Computed values

| Compound | Space group | Method | Excess of the least direct gap over the band gap by DD-r2SCANH [eV] |
|---|---|---|---|
| silver(I) oxide (Ag₂O) | Fd3̄m, cubic | DD-r2SCANH with spin-orbit coupling | 0.00 |
| germanium(IV) sulfide (GeS₂) | I4̄, tetragonal | DD-r2SCANH with spin-orbit coupling | 0.00 |
| CdBr₂Cl₃ | P1̄, triclinic | DD-r2SCANH with spin-orbit coupling | 0.00 |
| Ga₂Si₂O₇ | C2/m, monoclinic | DD-r2SCANH with spin-orbit coupling | 0.00 |
| Cd₆TeSe₅ | Pmm2, orthorhombic | DD-r2SCANH with spin-orbit coupling | 0.00 |
| Bi2O3 | P3 | DD-r2SCANH with spin-orbit coupling | 0.04 |
| AlGeSe | R-3m | DD-r2SCANH with spin-orbit coupling | 0.14 |
| Sn₃In₄O₁₂ | R3, rhombohedral | DD-r2SCANH with spin-orbit coupling | 0.08 |
| LiGaBr4 | P21/c | DD-r2SCANH with spin-orbit coupling | 0.00 |
| SnCa₂S₄ | P1̄, triclinic | DD-r2SCANH with spin-orbit coupling | 0.14 |
| HP-clinoenstatite magnesium metasilicate | - | DD-r2SCANH | 0.14 |
| scandium trifluoride (ScF₃) | P6/mmm, hexagonal | DD-r2SCANH | 0.37 |
| phosphorus oxynitride (PON) | C2, monoclinic | DD-r2SCANH | 0.17 |
| TlKBr₄ | P2₁2₁2₁, orthorhombic | DD-r2SCANH with spin-orbit coupling | 0.00 |
| GeSi2O6 | C2 | DD-r2SCANH with spin-orbit coupling | 0.18 |
| xenotime-type scandium arsenate | - | DD-r2SCANH with spin-orbit coupling | 0.00 |
| silver metasilicate (Ag₂SiO₃) | Cmc2₁, orthorhombic | DD-r2SCANH with spin-orbit coupling | 0.30 |
| TiLi₃RbS₄ | P4̄3m, cubic | DD-r2SCANH with spin-orbit coupling | 0.33 |
| tungsten disulphide (WS₂) | P6̄2c, hexagonal | DD-r2SCANH with spin-orbit coupling | 0.10 |
| yttria (Y₂O₃) | R3̄c, rhombohedral | DD-r2SCANH with spin-orbit coupling | 0.10 |
| NH4CdCl3-type rubidium lead triiodide | - | DD-r2SCANH with spin-orbit coupling | 0.00 |
| HfMgSe₃ | R3̄, rhombohedral | DD-r2SCANH with spin-orbit coupling | 0.61 |
| Al2O3 | Cmc21 | DD-r2SCANH | 0.00 |
| LiWSbO6 | Pbcn | DD-r2SCANH with spin-orbit coupling | 0.00 |